## TaW3 (space group Immm), +1.5% biaxial strain in the (100) plane
EV93 results
theoretical electronic band gap: 0.00 eV

## Lu$_{2}$Br$_{5}$ (space group P2$_{1}$/m, #11)
r²SCAN+D3(BJ) results
volume per atom: 28.1 A^3/atom

## rhombohedral perovskite LaAlO$_{3}$
CAM-B3LYP results
theoretical minimum direct energy gap: 8.862 eV
observed: band gap = 5.6 eV (perovskite)

## In$_{2}$O$_{6}$BrCl (space group R3m, #160)
BLYP results
volume per atom: 20.9 A^3/atom